crystal	space group	method	electron effective mass [electron masses]
YInPb2O7	Imma	optB88-vdW	0.17